| crystal | case | theory | remark | result |
|---|---|---|---|---|
| gaseous TiCl3(NEt2)⁺ | doublet, cation of: trichloro(diethylamido)titanium | ωB97X-D3(BJ) | the ion is at best metastable | Ti–Cl distance (center to ligand) 2.131 angstrom; distance between Ti and N 2.023 angstrom; Cl-Ti-Cl bond angle (min.) 113 degrees; widest angle at titanium between two Ti–Cl bonds 114 degrees; smallest Cl–Ti–N valence angle 103 degrees; θ_max(Cl–Ti–N) 107 degrees |
| splitting of the silicon model compound Si(OH)₃-SiH₃ at the Si-Si bond by HF in water | 1 further explicit water, etchant at 1 mol/L, associative path | ωB97M-V/SMD//B3LYP-D4 | this method missed its lab check | maximum Gibbs energy rise from the reactants or any minimum to a later transition state at 25 °C 95.3 kJ/mol; base-10 logarithm of the per-bond Eyring rate in s⁻¹ at 25 °C and an etchant concentration of 1 mol L⁻¹ -3.9; common logarithm of the per-bond second-order rate constant k_2 in L mol⁻¹ s⁻¹ (Eyring theory, 25 °C, infinite dilution) -3.9 |
| NH₃ adsorbed on the Ru (0001) facet | - | RPBE//rev-vdW-DF2 | the same calculation in rev-vdW-DF2 missed its lab check on binding energies | harmonic free energy of adsorption at 10 Pa and 200 °C 0.49 eV; harmonic free energy of adsorption at 10 Pa and 300 °C 0.70 eV; harmonic free energy of adsorption at 10 Pa and 400 °C 0.92 eV |
| amorphous Si₃₆O₇₅H₆ cell representing SiO₂ with one OH per six silicon atoms | reaction Si-OH + HCl → Si-Cl + H2O of one molecule with one Si-OH bond, at a 1.62 Å scissile bond chosen as representative, where the attacked silicon has 4 O ligands and the leaving oxygen binds 1 H and 1 Si at 114° to the bond | rev-vdW-DF2 on r2SCAN+rVV10 geometries | barely checked against measurements; the glass is a bond-switching model; probably about 0.2 eV too low, to judge by coupled cluster on molecules; the highest of 2 saddles | E(TS) − E(free molecule) − E(empty glass) 0.88 eV; E_act with respect to the molecule's most favorable state next to the bond 1.33 eV |